Computed values

Calculations on tetragonal Fe₂LaO₆Y (P4/mmm) with PET-OMat-S (machine-learned potential) yield a V/N of 12.0 Å3/atom.
With HSE06@PBE, we obtain for Li2GaAlO4 (C2/m) (-1.5% biaxial strain in the (010) plane) a theoretical energy band gap of 6.84 eV.
Calculations on θ-Al₂O₃ (C2/m) (-4.5% biaxial strain in (001), no Poisson relaxation) with PBEsol yield an average nearest-neighbour interatomic distance of 1.754 angstrom, a shortest Al nearest-neighbour distance of 1.728 angstrom and a distance from Al to its farthest first-shell neighbor of 1.918 angstrom.
With PBEsol, we obtain for cubic CaIn₂Li (F-43m) a V/N of 23.2 Å3/atom.
Calculations on rhombohedral CaIPZn (R3m) with PET-MAD-S 1.6+D3(BJ) (machine-learned potential) (remark: doubtful: it relaxed to a cell whose proportions differ from the given one's by over 8%) yield a G_VRH of 12.28 GPa, a Young's modulus (Voigt–Reuss–Hill average) of 32.90 GPa, an elastic modulus C11 of 107.3 GPa, an elastic modulus C12 of 24.49 GPa, an elastic modulus C13 of 8.85 GPa and an elastic modulus C33 of 43.79 GPa.
Calculations on Co6Pd (P-3m1) (+0.75% biaxial strain in the (0001) plane) with PBEsol yield a highest spin magnetic moment among all atomic sites of 1.727 μ_B, an energy relative to the unstrained structure of 1.822 meV per atom and a half-trace of the in-plane stress tensor (compression negative) of 3.429 GPa.
With PET-OMat-S (machine-learned potential), we obtain for orthorhombic CoGePd₅Si₂ (Amm2) a softest optical mode frequency at q = 0 (negative if unstable) of 65.33 cm⁻¹.
With optB86b-vdW, we obtain for h-GaTe an electronic DOS in a window of about ±0.2 eV centered on the Fermi energy of 0.018 states/eV per atom.
Calculations on orthorhombic ordered Sn₀.₅Ge₀.₅O₂ (Cmmm) with HSE06@PBE yield a theoretical energy band gap of 2.81 eV.
With r2SCAN, we obtain for Pt3ZnO6 (Cmmm) (+1.5% uniaxial strain along [100]) an energy relative to the unstrained structure of 2.084 meV per atom and a σ (uniaxial, tension positive) of 4.066 GPa.
Calculations on 3C-SiC (F-43m) with r2SCAN (remark: doubtful: it includes the strain energy of another functional's geometry) yield a formation energy per atom of -0.36 eV per atom. In experiments on SiC (F-43m), the formation enthalpy is -65.3 kJ/mol, or -0.338 eV/atom (β, cubic, 298 K).
Calculations on trigonal C₅Si₂Sn (P3m1) with GFN1-xTB (tight binding) yield an electronic DOS in a window of about ±0.2 eV centered on the Fermi energy of 0.062 states/eV per atom, a G_VRH of 92.28 GPa, a Young's modulus (Voigt–Reuss–Hill average) of 241.6 GPa, an elastic modulus C11 of 333.1 GPa, an elastic modulus C12 of 151.9 GPa and an elastic modulus C13 of 115.3 GPa.